Calculated properties

1. FeCoPt (space group P63/mmc, #194), P = 3 GPa: DFT-LDA cell volume per atom 11.9 Å³ per atom
2. Sn5S3Se6Te (space group P3m1, #156): HSE06 hybrid DFT (remark: doubtful: it includes the strain energy of another functional's geometry) formation enthalpy -0.31 eV per atom
3. CS2 (space group Cmce, #64): HSE06+D3 lowest photon energy hν with α ≥ 10 μm⁻¹ 4.330 eV, reflectance at 589 nm 11.33 %, real refractive index (589 nm) 2.014, extinction coefficient at 589 nm 0.000, real refractive index (193 nm) 0.062, extinction coefficient at 193 nm 0.576
4. Pt4Ag2InGa (space group P4/mmm, #123): PET-MAD-S 1.6 (machine-learned potential) cell volume per atom 16.2 Å³ per atom
5. Ta3FeNi (space group Cmme): r2SCAN meta-GGA N(E) within ~0.4 eV of EF 0.796 states/eV per atom, spin polarization around the Fermi energy -13.89 %, maximum site-projected spin moment 2.364 μ_B
6. Rh10SnGe5 (space group Pm, #6): r2SCAN meta-GGA formation enthalpy -0.47 eV per atom
7. TiCuAl2 (space group P4/mmm, #123): DFT-LDA (remark: doubtful: it includes the strain energy of another functional's geometry) formation enthalpy -0.35 eV per atom
8. Hg2PbBi5 (space group Cm, #8): PET-OMat-S (machine-learned potential) (remark: doubtful: it relaxed to a cell whose proportions differ from the given one's by over 8%) frequency of the lowest Γ-point optical mode (negative values denote imaginary frequencies) 14.38 cm^-1
9. LiO2 (space group P42/mnm, #136): DFT (PBEsol) N(E) within ~0.2 eV of EF 0.995 states/eV per atom, E − E(Pnnm) 208.2 meV atom⁻¹
10. C4H10S (space group P1, #1): rVV10 conduction-band effective mass 1.02 m₀
11. InGa3PSb3 (space group Amm2): PBE0 theoretical electronic band gap 1.25 eV
12. Ba2MnO4 (space group I4/mmm, #139): BEEF-vdW net magnetization 0.00 Bohr magnetons per atom